{"formula": "SiH3(NMe2) adsorbed on amorphous SiO2 with 4.1 F per nm²", "case": "coverage 0.69 per nm², intact", "xc": "r2SCAN+rVV10", "remark": "one small patch, and a learned potential made the glass; the surface is metastable, as it has a lower form", "minimum non-bonding separation of adsorbate H from surface Si [Å]": 2.86}
{"formula": "CH4 on non-crystalline Si3N4 with surface densities of 4.3 NH2 and 4.3 NH per nm²", "case": "coverage 0.86 per nm², intact", "xc": "r2SCAN+rVV10", "remark": "one small patch, and a learned potential made the glass; the surface is metastable, as it has a lower form", "minimum non-bonding separation of adsorbate H from surface Si [Å]": 3.10, "largest change in d(C–H) from the free to the adsorbed molecule [Å]": 0.002}
{"formula": "EtSH adsorbed on Si(110), with one H on each top Si atom", "case": "coverage 0.80 per nm², intact", "xc": "r2SCAN+rVV10", "minimum non-bonding separation of adsorbate H from surface Si [Å]": 2.99}